DFT results

| Compound | Symmetry | Method | G [GPa] | E [GPa] |
|---|---|---|---|---|
| ErV<sub>3</sub>O<sub>9</sub> | #15 | r2SCAN meta-GGA | 18 | 46 |
| ScZrMnNi3 | R3m | r2SCAN meta-GGA | 76 | 194 |
| calcium-ferrite-type CaGa2O4 | Pnma | r2SCAN meta-GGA | 103 | 261 |
| SrCu<sub>2</sub>Ge<sub>2</sub> | #139 | r2SCAN meta-GGA | 48 | 120 |
| YTi2N2 | Immm | r2SCAN meta-GGA | 119 | 287 |
| SnB<sub>2</sub>O<sub>3</sub>F<sub>2</sub> | #157 | r2SCAN meta-GGA | 52 | 122 |
| Ti<sub>4</sub>Mo<sub>2</sub>Si<sub>5</sub> | #72 | r2SCAN meta-GGA | 120 | 294 |
| Sc<sub>6</sub>TeO<sub>12</sub> | #148 | r2SCAN meta-GGA | 85 | 220 |
| SnSbTe<sub>3</sub> | #11 | r²SCAN+rVV10 | 11 | 30 |
| Ba<sub>3</sub>Hg<sub>8</sub>Sn<sub>3</sub> | #71 | r2SCAN meta-GGA | 13 | 35 |
| Pa3Ge | Pm-3m | r2SCAN meta-GGA | 59 | 152 |
| MgAg | #221 | DFT-LDA | 34 | 89 |
| Pd<sub>2</sub>B | #58 | DFT (PBEsol) | 51 | 141 |
| Tb2AgZn | P4/mmm | r²SCAN+rVV10 | 34 | 89 |
| FeCo3Ga4 | P4/mmm | r2SCAN meta-GGA | 85 | 216 |
| Zr2Mo2C3 | C2/m | r2SCAN meta-GGA | 116 | 295 |